We ran r²SCAN+rVV10 with HSE06 band edges on an Al_i center in Al4SnSe7 (Pc) (remark: further charges may be stable) and found that its unpaired electron count at charge +3 is 0.00, its unpaired electron count at charge +2 is 1, its unpaired electron count at charge +1 is 0.00 and its unpaired electron count at charge -1 is 0.00.

When an Al_Ge center in Ag2CdGeTeSe3 (Cm) is calculated with r²SCAN+rVV10 with HSE06 band edges, the unpaired electron count at charge 0 is 1 and the unpaired electron count at charge -1 is 0.00.

We ran r²SCAN with HSE06 band edges on a V_Ca center in calcium scandium oxide (CaSc2O4) (Cmcm) and found that its unpaired electron count at charge +4 is 0.00, its unpaired electron count at charge +2 is 0.00, its unpaired electron count at charge +1 is 1, its unpaired electron count at charge 0 is 0.00, its unpaired electron count at charge -1 is 1 and its unpaired electron count at charge -2 is 0.00.

We ran r²SCAN with HSE06 band edges on an Al_Hf center in Ba4Hf3O10 (I4/mmm) (site 4e at 0 0 0.14) and found that its unpaired electron count at charge +1 is 0.00, its unpaired electron count at charge 0 is 1 and its unpaired electron count at charge -1 is 0.00.

When C on N's site in Ba3P6O6N8 (P-3) (site 2d at 1/3 2/3 0.57) is calculated with r²SCAN with HSE06 band edges (remark: further charges may be stable), the unpaired electron count at charge 0 is 1 and the unpaired electron count at charge -1 is 0.00.

We ran r²SCAN with HSE06 band edges on a F_O center in strontium metasilicate (SrSiO3) (Pm-3m) (remark: further charges may be stable) and found that its unpaired electron count at charge +1 is 0.00 and its unpaired electron count at charge 0 is 1.

We ran r²SCAN+rVV10 with HSE06 band edges on N on Si's site in Sr3SiO (Pnma) and found that its unpaired electron count at charge +1 is 0.00 and its unpaired electron count at charge 0 is 1.

We ran r²SCAN+rVV10 with HSE06 band edges on a V_Bi center in BiCuO2 (P21/m) (remark: further charges may be stable) and found that its unpaired electron count at charge -1 is 0.00, its unpaired electron count at charge -2 is 1 and its unpaired electron count at charge -3 is 0.00.